First-principles data

formula	case	functional	remark	hop length [Å]	maximum displacement of any glass atom between the initial and final states of the hop [Å]	energy barrier for that single jump from its higher-energy side at coarser settings [eV]	ETS − E(deeper site) for that single hop at coarser settings [eV]
fluorosilicate glass (SiOF) with 7% F (modelled as Si36F8O68)	one H2 molecule, at one cell's bottleneck, in a ring of 8 Si and 8 O atoms, centred 2.4 Å from the nearest atom of the undisturbed glass, closest contact H to O 2.51 Å	r2SCAN+rVV10	the glass is a bond-switching model	4.6	0.1	0.14	0.22
organosilicate glass (SiCOH) with 25% of the bridging O atoms replaced by CH2 (Si32C16O48H32 supercell)	one triplet O2 molecule, bottleneck site of one cell, centred 1.67 Å from the nearest atom of the original gas-free glass, encircled by 8 Si, 2 C and 6 O ring atoms, nearest contact oxygen to hydrogen at 2.32 Å	r2SCAN+rVV10	the glass is a bond-switching model; the search can miss sites where the gas takes an electron or reacts	7.6	0.1	0.54	0.67
compacted amorphous SiO2	one CH4 molecule, at one cell's limiting aperture, a ring window of 10 Si and 10 O atoms, centered 2.04 Å from the closest atom of the undeformed glass, nearest contact H–O 2.18 Å	r2SCAN+rVV10	the glass is a bond-switching model	4.5	0.5	1.22	2.26
Al2SiO5 in non-crystalline form	one triplet O2 molecule, bottleneck of a single cell, ring of 3 Al + 3 Si + 6 O, center 1.58 Å from nearest unperturbed host atom, min. contact O–O 2.38 Å	r2SCAN+rVV10	a learned potential made the glass; bonds of the glass change; the search can miss sites where the gas takes an electron or reacts	5.4	0.2	0.93	1.94
amorphous carbon-doped silicon oxide (SiCOH) with a methyl/Si molar ratio of unity (represented by Si22C22O33H66)	one H2O molecule, one amorphous cell, at the diffusion path's bottleneck, nearest atom 1.71 Å from its center in the gas-free matrix, minimum penetrant–matrix distance H–O 1.87 Å	r2SCAN+rVV10	the glass is a bond-switching model; a lower path may be missing	4.9	2.0	0.13	0.39
amorphous InGaZnO4	one H2 molecule, at one cell's bottleneck, in a ring of 2 Ga, 1 In, 1 Zn and 4 O atoms, centred 1.75 Å from the nearest atom of the undisturbed glass, closest contact H to O 1.88 Å	r2SCAN+rVV10	a learned potential made the glass; for the intact gas, which may also react with the glass; a lower path may be missing	3.6	0.8	0.47	0.91
OSG network (SiCOH) of composition Si27C18O45H54 with 1.5 silicon atoms per CH3 group	one Ar atom, one amorphous cell, at the diffusion path's bottleneck, nearest atom 1.14 Å from its center in the gas-free matrix, minimum penetrant–matrix distance Ar–H 2.66 Å	r2SCAN+rVV10	the glass is a bond-switching model	6.5	2.3	0.61	0.71
silicon oxycarbide (amorphous, 9 at% C, 0 at% H, model formula Si42C10O64)	one HF molecule, at one cell's limiting aperture, a ring window of 10 Si, 1 C and 9 O atoms, centered 2.41 Å from the closest atom of the undeformed glass, nearest contact H–O 1.63 Å	r2SCAN+rVV10	the glass is a bond-switching model; for the intact gas, which may also react with the glass; one of the path's saddles is unconfirmed, so the barrier may be too low	3.1	0.1	0.11	0.26
borophosphosilicate glass with three B and two P to 14 Si (modelled as Si28B6P4O75)	one triplet O2 molecule, at one cell's bottleneck, in a ring of 5 Si, 1 B, 1 P and 7 O atoms, centred 2.21 Å from the nearest atom of the undisturbed glass, closest contact O to B 2.46 Å	r2SCAN+rVV10	the glass is a bond-switching model; the search can miss sites where the gas takes an electron or reacts	7.1	0.1	0.62	0.65
a-SiBCN containing 8 at.% H (Si28B24N54C8H10 cell)	one Ar atom, at the bottleneck of one simulation cell, in a ring of 4 Si, 4 B, 2 C and 6 N atoms, centered 1.71 Å from the nearest atom of the unperturbed glass, shortest contact Ar–H 2.22 Å	r2SCAN+rVV10	the glass is a bond-switching model	11	1.5	1.72	1.75
amorphous Si4O5N2	one Kr atom, at one cell's bottleneck, in a ring of 6 Si, 1 N and 5 O atoms, centred 1.96 Å from the nearest atom of the undisturbed glass, closest contact Kr to O 2.61 Å	r2SCAN+rVV10	a learned potential made the glass	7.7	0.3	2.67	3.31
HfSiO4 in non-crystalline form	one H2O molecule, at one cell's limiting aperture, a ring window of 7 Si and 7 O atoms, centered 2.25 Å from the closest atom of the undeformed glass, nearest contact H–O 2.01 Å	r2SCAN+rVV10	a learned potential made the glass; for the intact gas, which may also react with the glass; one of the path's saddles is unconfirmed, so the barrier may be too low; a lower path may be missing	3.4	0.8	0.06	0.64